Simulation summary

* FeSi4As4 (space group P1): r²SCAN (remark: signs depend on the cell's orientation) piezoelectric strain tensor component d31 0.0 pC/N, piezoelectric strain tensor component d32 -0.3 pC/N, piezoelectric strain tensor component d33 0.6 pC/N, piezoelectric strain tensor component d34 1.7 pC/N, piezoelectric strain tensor component d35 -1.6 pC/N, piezoelectric strain tensor component d36 0.6 pC/N
* cesium telluride Cs₂Te₃ (space group Cmc2₁, #36): r2SCAN+rVV10 and r2SCAN wavenumber of the most intense infrared band 147 cm⁻¹, IR intensity of the most intense mode 190 km/mol, infrared intensity sum 390 km/mol, highest polar longitudinal optical phonon frequency 167 cm⁻¹